According to revPBE+D3(BJ), HgZn₂K₃Sb₃ (No. 155) has a formation energy referenced to the P-6m2 phases of KHgSb and KZnSb of 3.375 meV per atom.